{"formula": "V2Te2O9", "sg": "P2_1/c", "xc": "DFT (r2SCAN)", "mean electron effective mass [electron masses]": 3.20}
{"formula": "C14H10N2NiO4S4", "sg": "P-1", "xc": "r2SCAN+rVV10", "mean electron effective mass [electron masses]": 1.30}
{"formula": "BaRh2O4", "sg": "Pmmn", "xc": "DFT (r2SCAN)", "mean electron effective mass [electron masses]": 1.30}
{"formula": "AcAl3(BO3)4", "sg": "R32", "xc": "DFT (r2SCAN)", "mean electron effective mass [electron masses]": 1.40}
{"formula": "CaLaPTe", "sg": "R3m", "xc": "r2SCAN+rVV10", "mean electron effective mass [electron masses]": 0.41}
{"formula": "ZnH2C4O4", "sg": "C2/c", "xc": "DFT (r2SCAN)", "mean electron effective mass [electron masses]": 4.80}
{"formula": "CaLa2TiO6", "sg": "P2_1/c", "xc": "DFT (r2SCAN)", "mean electron effective mass [electron masses]": 2.40}
{"formula": "Zn3Se2S", "sg": "Cc", "xc": "DFT (r2SCAN)", "mean electron effective mass [electron masses]": 0.16}
{"formula": "K2PbNiO4", "sg": "C2", "xc": "r2SCAN+U", "mean electron effective mass [electron masses]": 0.45}
{"formula": "CeHBrCl", "sg": "P6_3mc", "xc": "r2SCAN+rVV10", "mean electron effective mass [electron masses]": 35.00}
{"formula": "BaLaIO6", "sg": "P312", "xc": "DFT (r2SCAN)", "mean electron effective mass [electron masses]": 0.64}
{"formula": "Sr8P5H", "sg": "I-4", "xc": "r2SCAN+rVV10", "mean electron effective mass [electron masses]": 2.00}